Q: What does PBE+D3 give for a free-standing 2D crystal of 4H-SnS₂ (1 layer)?
A: The ionization potential is 6.93 eV.
In the lab, SnS2 (P-3m1) shows an ionisation energy of 6.54 eV.